First-principles data

## Ga2In5N7 (P21)
DFT-r2SCAN results
r2SCAN electronic dielectric constant: 7.60

## AsS3 (I213)
r²SCAN+rVV10, without spin-orbit coupling, over all directions results
electron effective mass m*: 2.06 mₑ

## ZnCaBa (010) (Cmcm)
DFT-r2SCAN results
remark: on (010), with the saddle 0.65 eV below the gas
r2SCAN N2(g) dissociative chemisorption barrier: 0.00 eV

## WHf15Sc16N32 (R-3m)
DFT-r2SCAN results
magnetic moment: 0.0 μB/atom

## Al3Co2La (100) (Cmcm)
DFT-r2SCAN results
surface energy γ: 1.5 J m⁻²

## Th3Sr2Na2N6 (R-3m)
r²SCAN+rVV10 results
density: 7.44 g/cm³
E_compound − E_competing phases: 22 meV atom⁻¹
atomisation energy per atom: 5.46 eV atom⁻¹

## Th4Ge3Bi (100) (I4/mmm)
DFT-r2SCAN results
adsorption energy of the undissociated NH3 molecule with the r²SCAN meta-GGA: -1.08 eV

## Pt4MoW (101) (Pmmm)
DFT-r2SCAN results
surface energy γ: 2.2 J m⁻²

## Ge3Te2Se (P-3m1)
r²SCAN+rVV10 results
volume per atom: 25 Å³ per atom

## Mo3MgB8 (Fmmm)
DFT-r2SCAN results
magnetic moment: 0.0 μB/atom

## Zn4Ni15Fe (P-1)
DFT-r2SCAN results
ΔH_f: 0.0 eV atom⁻¹

## Zr6Sc2N7 (Fm-3m)
DFT-r2SCAN results
shear modulus μ: 141 GPa
E: 351 GPa

## SnSr3NaSe3 (I-43m)
DFT-r2SCAN results
magnetic moment: 0.0 μB/atom

## WO3 (tungsten trioxide) (R3)
DFT-HSE06 results
calculated energy band gap: 4.4 eV
expt.: WO3 (P21/c): band gap 2.75 eV

## In2Cu2SiS6 (Cc)
DFT-HSE06 results
calculated direct gap E_g^dir: 1.81 eV
bandgap calculated with spin–orbit coupling (SOC): 1.80 eV
density: 4.11 g/cm³
E_compound − E_competing phases: 46 meV atom⁻¹
expt.: In2Cu2SiS6 (monoclinic): density 4.2342 g/cm³ (X-ray density)

## VRb2Se3 (C2/m)
r²SCAN+rVV10 results
shear modulus μ: 7 GPa
E: 19 GPa

## Zr9O2N4 (11-22) (P-3c1)
DFT-r2SCAN results
workfunction: 3.5 eV

## NiCo3 (P63/mmc)
DFT-r2SCAN results
shear modulus μ: 115 GPa
E: 294 GPa

## Al8La5Sr3O24 (Pm-3m)
DFT-r2SCAN results
volume per atom: 11 Å³ per atom

## Fe3CoSi4 (R3)
DFT-r2SCAN results
ΔH_f: -0.3 eV atom⁻¹

## Pd5CuSn2 (Pbam), slab: large
DFT-r2SCAN results
r2SCAN-calculated hydrogen adsorption energy ΔE_H: -0.52 eV
r2SCAN-calculated sulfur adsorption energy ΔE_S: -0.82 eV
r2SCAN adsorption energy of H relative to that of S: 0.30 eV

## Nb2Ta3S2 (I4/mmm)
DFT-PBEsol results
density: 11.35 g/cm³
E_compound − E_competing phases: 11 meV atom⁻¹
density of states at the Fermi level: 0.45 per eV per atom

## Sn3Al2Ga8Mg3P16 (P23)
DFT-HSE06 results
calculated energy band gap: 2.3 eV

## Ti9O2N4 (P-3c1), (11-23) surface
DFT-r2SCAN results
surface energy γ: 2.1 J m⁻²